Computed values

At the PBEsol on HSE06 geometries level, a Zn–Cu defect pair (Zn_Si–Cuᵢ) in elemental silicon (charge 0, spin 1/2, about Cs symmetry, nucleus: Si with 3 Si at 2.34 to 2.36 Å, 1 Zn at 2.42 Å and 1 Cu at 2.64 Å, 3.93 Å from the atom with the most spin) shows a N↑ − N↓ in the atom's Voronoi cell of 0.007 electrons.

At the r2SCAN on HSE06 geometries level, S incorporated on the O sublattice (S_O) in baddeleyite-type hafnium(IV) oxide (charge -1, spin 1/2, on the O site with 3 Hf at a mean 2.08 Å, about C1 symmetry, nucleus: Hf with 7 O at 2.05 to 2.24 Å, 3.49 Å from the atom with the most spin) shows a N↑ − N↓ in the atom's Voronoi cell of 0.016 electrons.